First-principles data

Calculations on an atomic F adlayer on the Si/Ti-terminated C54-TiSi2(131) surface (a < b < c) (in-plane cell area 1.11 nm²) with rev-vdW-DF2 (remark: not checked against measurements; the surface itself rearranges; lies above a mixture of thinner and denser layers in rev-vdW-DF2) yield an average formation energy per adsorbed species at 14.5 per square nanometre, relative to F2 in the gas phase of -3.78 eV.

With DFT (r2SCAN), we obtain for 3C-SiC (F-43m) with Sn on 0.926% of the C sites (4.5×10²⁰ cm⁻³) (periodic array of neutral dopants, at the undoped r2SCAN lattice, no spin-orbit coupling) (remark: not checked against measurements) a dopant-induced shift of the lowest CBM sublevel of -0.092 eV, a spectral weight of the lowest CBM-derived level of 32 %, a dopant-induced shift of the second-lowest CBM sublevel of 0.030 eV and a fraction of conduction-band-edge spectral weight in the second lowest of the split levels of 66 %.

With PBEsol on r2SCAN+rVV10 geometries, we obtain for 180° domain wall on (010) in ferroelectric orthorhombic Pca2_1 Hf0.5Zr0.5O2 with W substituted for Hf at the wall (tetragonal motif maintained, polar layers lined up, layer-by-layer cation alternation along the c axis, +2 charge state, defect at x = 0, y = 0, z = 0 of the nonpolar parent cell, 1 defect per 53 Å² of domain wall) (remark: not checked against measurements; uncorrected for its images' field, which can attract the wall) a defect energy offset between the two domains, magnitude of 0.000 eV.

Calculations on CF2 adsorption on Si0.5Ge0.5(100), each dimer OH-terminated at Si and H-terminated at Ge, in an alternating (zigzag) arrangement along the row (molecular adsorption, coverage 0.82 nm⁻²) with rev-vdW-DF2//r2SCAN+rVV10 (remark: not checked against measurements; one random arrangement of the alloy; at best metastable, as a reacted form is lower in r2SCAN+rVV10) yield a ΔE_ads (negative means binding) of -0.62 eV.

Calculations on the reaction O(surface) + F2(g) → 2 F(surface) + 1/2 O2(g) on originally adsorbate-free amorphous HfO2 following oxygen-to-fluorine exchange (2.5 O removed per nm², 2 F added per O removed) (surface area of 1.20 nm² per cell) with HSE06//r2SCAN+rVV10 (remark: not checked against measurements; a rebuilt layer, which a real surface needn't reach; one patch of a glass that a learned potential made) yield an avg. reaction energy, zero to current coverage of -5.46 eV.

Calculations on an O atom (bonded to 1 In and 2 Ga at 1.81 to 2.16 Å) (the higher in coupling of 2 such) in amorphous In-Ga oxide (In:Ga = 1:1) (defect-free, quenched sample 4) with r2SCAN with semicore states (remark: such values missed their lab check; a learned potential made the glass) yield a C_Q (e²qQ/h) of ¹⁷O of 5.38 MHz.

Calculations on diethyl sulfide adsorbed on amorphous Si3N4 with 4.3 NH2 and 4.3 NH per nm² (1.16 nm² cell) with HSE06-D3(BJ)//r2SCAN+rVV10 (remark: not checked against measurements; one patch of a glass that a learned potential made; the slab has a lower form) yield an adsorption energy for molecular (undissociated) adsorption, negative if favorable of -0.75 eV.

With DD-r2SCAN, we obtain for a Si(Al) center in wurtzite aluminum nitride (lowest-energy structure taken separately for each charge) (remark: not checked against measurements) a minimum principal component of the elastic dipole tensor, charge state +1, Fermi level at the valence band maximum (positive for expansion) of -8.5 eV, a middle principal elastic dipole moment at charge +1, Fermi level at VBM (sign convention: positive expands the crystal) of -8.5 eV and a maximum eigenvalue of the elastic dipole tensor Pij for q = +1 and EF = E_VBM (positive = expansive) of 1.8 eV.

With DFT (r2SCAN), we obtain for the polar Pca2₁ phase of HfO2 with 6.25 cat.% Sr and compensating vacancies on 3.12% of O sites ((111) layer biaxially strained by -2%, one Hf30Sr2O62 quasirandom cell, no configurational averaging) (remark: not checked against measurements) a unit-cell dimension a of 5.234 Å, a lattice constant b of 5.008 Å and a c of 5.090 Å.

Calculations on the etch step CH3F(g) → CH3 (on 3 Mo) + F (on 3 Mo) (CH3F breaking its C-F bond) on Mo (110) surface, no adsorbates (surface area of 1.12 nm² per cell) with r2SCAN+rVV10 (remark: not checked against measurements; its electronic state is in doubt) yield an energy barrier from the adsorbed state of 0.86 eV and an overall energy barrier (largest energy rise from any state to any later state) of 0.86 eV.

Calculations on Sc substituting for Ga at the (111) coherent twin boundary in GaAs (gallium arsenide) [F-43m] (ortho-twin, in the 0 charge state) with HSE06 on r2SCAN geometries (VASP) (remark: not checked against measurements) yield a segregation energy at the site closest to the fault plane (negative = bound) of -0.053 eV and a segregation energy at the lowest-energy site near the fault (negative = bound) of -0.058 eV.

Calculations on a pair of neutral Rh and Pb atoms in vacuum (collision treated classically, repulsive wall only, lowest state found, as a function of relative translational energy) with scalar-relativistic CCSD(T) (remark: not checked against measurements) yield a transport cross-section σtr at E = 100 eV of 5.71 Å² and a transport cross-section σtr at E = 300 eV of 3.75 Å².